DFT results

compound	symmetry	system	theory	remark	result	experiment
HfZr2GeO8	Pmmm	-	PBE	-	calculated VBM–CBM gap 1.46 eV	-
WNbSe3Te	P3m1, No. 156	neutral Te_Nb, 24-atom host supercell	rSCAN	-	mean density of states in a window of roughly ±0.4 eV centred on E_F 0.279 states/eV per atom	-
IrPt3Ge2Si2	Pm, No. 6	As_Ge (next to 2 Ge, 1 Ir and 5 Pt), doped with 25% arsenic	revPBE	-	mean density of states in a window of roughly ±0.4 eV centred on E_F 0.303 states/eV per atom	-
corundum-type In2O3	R-3c	(0001) surface, 12.1 Å film	HSE06@PBE	-	electron affinity 4.86 eV	In2O3 (Ia-3): electron affinity 4.5 eV
Co3Se4	-	(001) slab, about 11 Å thick, with sulfur in place of the outermost selenium	PBEsol	-	⟨d_NN⟩ 2.211 angstrom; vertical height h between the lowest and highest atoms 9.519 angstrom; substituent–host nearest-neighbor distance in the film 2.074 angstrom	-
BNbO4	I41/amd	-	HSE06@PBE	-	calculated largest energy gap near the Fermi level 4.699 eV; calculated energy gap between occupied and unoccupied states 4.699 eV	-
Ga3SbAs2	P3m1	(11-20) surface, 10.4 Å film	HSEsol	-	valence band maximum below the vacuum level 5.18 eV	-
zinc-blende ZnS	F-43m	Cu substituting for Zn, 25% Cu	PBE0	doubtful	total magnetization of the cell 0.111 μ_B; largest atomic spin magnetic moment 0.035 μ_B	-
MnFe2Co	Cmmm	(010) surface, 3.9 Å film	PBEsol	doubtful	mean density of states in a window of roughly ±0.2 eV centred on E_F 1.048 states/eV per atom; spin polarization around the Fermi energy -38.24 %; largest atomic spin magnetic moment 2.682 μ_B	-
MnP-type NiGe	-	(100) slab, 8.0 Å thick	MACE-MPA-0 (machine-learned potential)	-	surface energy σ 1.57 J m⁻²	-
CdI2-type FeI2	-	Ag_Fe, doped with 11.1% silver	rev-vdW-DF2	-	lattice parameter a 3.999 angstrom; c lattice constant 6.697 angstrom; mean dopant–neighbour distance over the 6 closest atoms 2.949 angstrom; volumetric strain based on volume per atom 1.619 %	-
MoSiC2	P63mc, No. 186	Nb_Mo, doped with 25% niobium	PBE	-	mean density of states in a window of roughly ±0.4 eV centred on E_F 0.431 states/eV per atom	-
Al3GaP4	Cm	(010) surface, 5.8 Å film	PBE0@PBE	-	calculated VBM–CBM gap 2.60 eV	-
NiMn	R-3m	(10-10) surface, 4.9 Å film	PBEsol	doubtful	mean density of states in a window of roughly ±0.2 eV centred on E_F 1.873 states/eV per atom	-
CsRb4Ca2As3	I4/mmm, No. 139	(100) slab, 10.9 Å thick	r2SCAN	-	valence band maximum below the vacuum level 1.85 eV	-
Au3CuSn4	C2/m, No. 12	(100) slab, 5.4 Å thick	PBEsol	-	mean density of states in a window of roughly ±0.2 eV centred on E_F 0.479 states/eV per atom	-
Cs3KBr4	Im-3m, No. 229	-	PBE	-	polycrystalline transverse sound velocity 1.326 km s⁻¹; θ_D from elastic constants 128.0 K	-
Cd8TeSe7	P3m1, No. 156	-	PBE	-	CdTe–CdSe mixing energy (P63mc endmembers as reference) 5.560 meV per atom; harmonic average of the effective mass of holes over crystal directions 0.164 m₀	-
NaCl-type BaS	-	(110) slab, 11.4 Å thick	PBE	-	electron affinity 2.05 eV	BaS (cubic, Fm-3m): electron affinity 0.84 eV (800 K)
Ge6SiC	P3m1, No. 156	Ga_Ge (site 3 of 6), site fraction 1/24	GFN1-xTB (tight binding)	-	mean density of states in a window of roughly ±0.4 eV centred on E_F 0.202 states/eV per atom	-
FePd	R-3m	(10-10) surface, 3.9 Å film	MACE-MPA-0 (machine-learned potential)	-	surface energy σ 1.63 J m⁻²	-
In2AlAsSb2	P3m1	Sn substituting for Sb (next to 1 Al and 3 In), 1 in 8	r2SCAN	-	mean density of states in a window of roughly ±0.4 eV centred on E_F 0.124 states/eV per atom	-
BP	Imm2	neutral B vacancy, under -1.2% of biaxial strain in the (110) plane, 32-atom cell, B-rich	PW91	doubtful: it includes the strain energy of another functional's geometry	ΔE_f 3.90 eV	-
Ni4GeSi3	Pm, No. 6	-	revTPSS	-	calculated VBM–CBM gap 0.00 eV	-